Calculated properties

crystal, symmetry, system, functional, remark, result, measured
Au3Ag2Zn, Cmmm, -, PET-MAD-S 1.6 (machine-learned potential), -, bulk modulus 106 GPa, -
AlAu5P, P4/mmm, -, GGA-PBEsol, without LO-TO splitting, top optical phonon 230 cm-1, -
MgPb5Se2Te4, P3m1, -, rev-vdW-DF2, doubtful, mean electron mass 0.65 m_e, -
TaV2S3Se3, Cm, with the lattice vectors of TaMo2S3Se3, PBEsol+DMFT, -, largest lasting moment of a d shell in the paramagnet 0.708 μB; largest instantaneous moment of a d shell 1.903 μB; mass enhancement of the quasiparticles 1.613, -
YGaBr6, Fm-3m, -, SevenNet-0 (machine-learned potential), -, volume 39 Å³/atom, -
TiHf2NbO8, Cm, [001] axis strained uniaxially by +1.2%, r²SCAN, -, volume 13 Å³/atom, -
CuAuBi2Te6, Cm, "+2.4% uniaxial strain along [001], other dimensions held", GGA-PBEsol, doubtful: the gap is so narrow that the bands may be crossed or inverted, computed smallest direct gap 0.123 eV, -
indium antimonide, P-6m2, -, mBEEF, -, energy of formation 0.1 eV/atom, "InSb (cubic, F-43m): formation enthalpy = -30.5 kJ/mol (298 K)"